DFT results

[r2SCAN+rVV10] Nb2SeS2 [Cmcm]: largest atomic moment = 0.88 μB, magnetisation = 0.00 T, size of the spin polarisation at Fermi level = 0.00 %, lead of parallel spins over the best other order = -75 meV per magnetic atom
[DFT (r2SCAN)] BaV3Au [P4/nmm]: largest atomic moment = 1.84 μB, magnetisation = 0.00 T, size of the spin polarisation at Fermi level = 0.00 %
[r2SCAN+U] CuMgV2O6 [P-1]: largest atomic moment = 0.77 μB, magnetisation = 0.12 T, lead of parallel spins over the best other order = 1 meV per magnetic atom
[r2SCAN+U] copper iron aluminum oxide Cu4FeAl3O8 [R-3m]: largest atomic moment = 3.98 μB, magnetisation = 0.00 T, lead of parallel spins over the best other order = -11 meV per magnetic atom
[DFT (r2SCAN)] Mn-Ru-Rh-Sn compound Mn2Ru2RhSn [P-3m1]: largest atomic moment = 3.68 μB, magnetisation = 0.00 T, size of the spin polarisation at Fermi level = 0.00 %, lead of parallel spins over the best other order = -37 meV per magnetic atom
[revTPSS] barium iron zinc arsenide BaFeZnAs2 [P4/nmm]: largest atomic moment = 2.28 μB, magnetisation = 0.00 T, size of the spin polarisation at Fermi level = 0.00 %, lead of parallel spins over the best other order = -162 meV per magnetic atom
[DFT (r2SCAN)] strontium molybdenum oxide SrMo2O4 [P4/mmm]: largest atomic moment = 0.80 μB, magnetisation = 0.00 T, size of the spin polarisation at Fermi level = 0.00 %
[hybrid DFT (HSE06)] SrNi4O8 [R-3m]: largest atomic moment = 1.70 μB, magnetisation = 0.00 T, lead of parallel spins over the best other order = -3 meV per magnetic atom